Simulation summary

Tl2Cu2SnS4 in Ibam (on the r2SCAN structure) was studied in G₀W₀@HSE06, where its theoretical minimum direct band gap equals 1.94 eV.